DFT results

compound, system, theory, remark, result
gaseous RuF, name: ruthenium monofluoride, B2GP-PLYP-D3(BJ)//ωB97X-D3(BJ), "not checked against measurements; includes a large, rough spin-orbit shift; not a one-electron transition, so may not be a spectrum's first strong band", E(neutral) − E(anion) with both at the neutral equilibrium geometry 1.27 eV; anion vertical electron detachment energy (VEDE) 1.38 eV
a-HfO₂ (6.7 OH/nm²), "reaction [C5H7O2]* + Hf(NEtMe)4 → NEtMe* + [C5H7O2]Hf(NEtMe)3* (Hf(NEtMe)4 = tetrakis(ethylmethylamido)hafnium) at a full inhibitor layer of acetylacetone (enol) (bound by Hacac + OH* → C5H7O2* + H2O; 3.3 per nm²), 1.19 nm² cell, gas at 10 Pa", transition-state theory on r²SCAN+rVV10, not checked against measurements; a higher saddle may lie on the way; an unconfirmed saddle; crowded by its periodic images; one patch of a glass that a learned potential made; with estimated vibrations, log10 of the frequency factor for reaction of the adsorbed molecule in s⁻¹ at 250 °C 9.4; log10 of the forward rate constant from the adsorbed state (s⁻¹) at 250 °C -13.7